Calculated properties

Compound  Symmetry  Case  measured  Functional  Remark  Computed band gap [eV]
PbInNH₂  P-6m2, No. 187  -  -  GGA-PBE  -  0.0
CrMoN₂  P-3m1, No. 164  biaxially strained by +3% in the (0001) plane  -  r2SCAN+SOC  doubtful  0.0
LiSbF₆  R-3, No. 148  -  -  PBE0@PBE  -  8.1
cubic BaTiO₃  -  -  band gap 3.41 eV (thermal gap from high-temperature equilibrium conductivity (above 600 C), conductivity minimum vs PO2)  HSE  -  3.2
paraelectric LiNbO₃  -  -  LiNbO3 (R3c): band gap 4.0 eV (approximate value)  GGA-PBEsol  -  2.5
Sn3SiO8  Cmmm  -  -  rSCAN  -  1.6
tetragonal PbTiO₃  -  biaxially strained by +0.8% in the (001) plane  -  mBJ  -  2.2
Sn2Pb2S3Te  -  sheet  -  HSE06@PBE  -  0.5
MnP-type PdGe  Pnma, No. 62  -0.5% [100] uniaxial strain  -  GGA-PBE  -  0.0
Ti₃MoSi₃Ge  Pm, No. 6  (001)-plane biaxial strain: +2%, cell clamped out of plane  -  GGA-PBEsol  -  0.0
orthorhombic perovskite KNbO₃  -  +4.5% [001]/[010] shear strain  -  PBE0@PBE  -  4.4
HfWSiPd  Pmmm, No. 47  at a pressure of 2.5 GPa  -  AM05  -  0.0
Sc₂LuAlO₆  P-6m2, No. 187  -  -  HSE  -  5.3
HfSi₃C₄  P3m1, No. 156  at a pressure of 6 GPa  -  WC  -  0.8
SrHfO₃  P4/mbm, No. 127  +1.5% [110] uniaxial strain  unstrained SrHfO3 (cubic perovskite, Pm-3m): band gap 6.1 eV  r²SCAN  -  4.2
La2ScAlO6  P4/mmm  -  -  GGA-PBEsol  -  2.8